Within HSE06, Co5Si [P4/mmm, #123] (remark: doubtful: the cells may be in different spin or electronic states, so their differences needn't come from the stated change) is found to have a magnetic moment of 1.30 μB per atom.
Within PET-OMat-S (machine-learned potential), the (10-11) facet of V6WO12 [R-3, #148] (11.2 Å thick film) is found to have a surface energy γ of 1.11 J/m².
Within HSE06, the (010) facet of alpha-HfSb2 (3.7 Å thick film) is found to have an E_vac − EF of 3.98 eV.
Within HSE06, Te substituting for B in AlB2-type TaB2 [P6/mmm] (1 in 16) is found to have a substitution energy E_sub of 11.05 eV.
Within HSE06, ZrTi4Ir [C2/m] is found to have a density of states within about 0.2 eV of the Fermi energy of 0.589 states/eV per atom.
Within HSE06, a (110) film of MgIr8 (about 12 Å thick ({100} on the underlying cubic axes), with Co for the outermost Ir) is found to have a magnetic moment of 0.85 μB per atom.
The (110) facet of Fe3RhCo2 [P4/mmm, #123] (6.0 Å thick film) was studied in r2SCAN, where its density of states within about 0.2 eV of the Fermi energy equals 0.530 states/eV per atom, its spin polarization ratio near the Fermi energy equals -41.23 % and its maximum site-projected spin moment equals 3.221 μB.
Within r²SCAN+rVV10, Cd substituting for In in InAl4P2As3 [I-4m2] (1 in 5) is found to have a substitution energy E_sub of 1.12 eV.